DFT results

| Formula | Symmetry | System | Theory | Remark | Result |
|---|---|---|---|---|---|
| LuNi2 Laves phase | Fd-3m | - | DFT (PBEsol) | without LO-TO splitting | top optical phonon 297 cm-1 |
| monoclinic Mg2Ni2Si3 | #12 | +1% uniaxial strain parallel to [100] | TM | - | density of states within about 0.2 eV of the Fermi level 0.299 states/eV per atom |
| tetragonal BaSr2AlO4F | #140 | (110) plane strained biaxially by -0.8% | rMS-RPBEl | - | calculated smallest direct gap 4.983 eV |
| TaPt2S4Te2 | C2/m | - | HSE06 hybrid DFT | doubtful: the run may have ended in a false, metastable or unconverged electronic or spin state | density of states within about 0.2 eV of the Fermi level 0.289 states/eV per atom |